{"formula": "SiMe3(NHSiMe3) adsorbed on chlorinated rutile TiO2(110), with 2.6 terminal Cl and 2.6 bridging Cl per nm²", "case": "coverage 0.87 per nm², intact", "xc": "r²SCAN+rVV10", "shortest C(adsorbate)-Ti(surface) bond length [Å]": 2.81, "largest change in d(Si–C) from the free to the adsorbed molecule [Å]": 0.035, "largest change in d(Si–N) from the free to the adsorbed molecule [Å]": -0.013}